DFT results

Compound & Symmetry & Method & Result \\
\hline
Sb5Ga3N4As4 & R3m & GAM & density of states within about 0.4 eV of the Fermi energy 0.255 states/eV per atom \\
TiAg & P4/mmm & rev-vdW-DF2 & density of states within about 0.2 eV of the Fermi energy 1.228 states/eV per atom; mean magnitude of the group velocity on the Fermi surface 3.841 10⁵ m/s; VRH shear modulus G 37.03 GPa; E_Hill 100.7 GPa; elastic stiffness c11 150.3 GPa; elastic stiffness c12 105.8 GPa \\